compound; space group; case; functional; remark; result
amorphous Ru48Ta12N40; -; melt-quenched; DFT-PBEsol; "some light atoms bonded to each other; a learned potential made the glass"; density 10.5 g/cm³
amorphous Ru50Ta50 (a-Ru50Ta50); -; melt-and-quench method; DFT-PBEsol; a learned potential made the glass; density 14.8 g/cm³
tetragonal polymorph of Hf0.5Zr0.5O2 (P42/nmc) with 3.12% of its cation sites taken by Sr and 3.12% by W; -; cell and ions relaxed to zero stress, single Hf15Zr15SrWO64 SQS cell; r2SCAN+rVV10; -; "density 8.237 g/cm³; effective polar phonon frequency 193 cm-1"
W; Im-3m, cubic; randomly distributed substitutional Hf on W sites, defect-to-lattice-site ratio 12.0:100; DFT-PBEsol; -; "density 19.0 g/cm³; volume change from the perfect crystal with as many sites (uncertain by 0.5 points or more) 2.8 %"
RuAl; Pm-3m, cubic; vacancies created by randomly removing Al atoms, 2.8 per 100 lattice sites, i.e. 6% of the Al sublattice, ferromagnetic initialization; DFT-PBEsol; relaxed without spin; "density 8.06 g/cm³; volume change from the perfect crystal with as many sites (uncertain by 0.5 points or more) -1.2 %"
solid Bi(C15H39N4Si3) (C15H39N4Si3 has SMILES C[Si](C)(C)[N-]CCN(CC[N-][Si](C)(C)C)CC[N-][Si](C)(C)C); -; molecular crystal, space group R-3, Z = 2 in the primitive cell; rev-vdW-DF2; -; "density 1.650 g/cm³; lattice constant a 16.072 Å; lattice constant c 15.350 Å; lowest optical phonon wavenumber at Γ 28 cm-1"
tetragonal polymorph of Hf0.5Zr0.5O2 (P42/nmc) with 6.25% of its cation sites taken by Sr and 12.5% by Ta; -; cell and ions relaxed to zero stress, single Hf13Zr13Ta4Sr2O64 SQS cell; r2SCAN+rVV10; the tetragonal cell is distorted, and is tetragonal only on average; "density 8.363 g/cm³; effective polar phonon frequency 265 cm-1"
solid FePb2(hfac)6; -; molecular crystal, space group P-1, 1 formula unit per primitive cell, an ordered model of a disordered crystal; rev-vdW-DF2; -; "density 2.530 g/cm³; lowest optical phonon wavenumber at Γ 20 cm-1"
solid Zr(C15H28N3)2(NMe2)2 (C15H28N3 has SMILES CN(C)C(=NC1CCCCC1)[N-]C1CCCCC1); -; molecular crystal, space group P21/c, Z = 4 in the primitive cell; rev-vdW-DF2; -; "density 1.239 g/cm³; lattice constant along the unique axis 34.454 Å"
polar orthorhombic (space group No. 29) Hf0.5Zr0.5O2 co-substituted with La (12.5% of cation sites) and Ti (6.25% of cation sites) plus compensating O-site vacancies (3.12% of O sites); -; cell and ions relaxed to zero stress, single Hf13Zr13La4Ti2O62 SQS cell; r2SCAN+rVV10; -; "density 7.683 g/cm³; effective polar phonon frequency 277 cm-1"
VSi2; P6222, hexagonal; vacancies created by randomly removing Si atoms, 5.8 per 100 lattice sites, i.e. 9% of the Si sublattice, ferromagnetic initialization; DFT-PBEsol; -; "density 4.60 g/cm³; volume change from the perfect crystal with as many sites (uncertain by 0.5 points or more) -1.3 %"
NiSi; Pnma; randomly placed Pd atoms on Ni sites, 3.1 per 100 lattice sites, or 6% of the Ni sites; DFT-PBEsol; -; "density 6.21 g/cm³; volume change from the perfect crystal with as many sites (uncertain by 0.5 points or more) 1.4 %"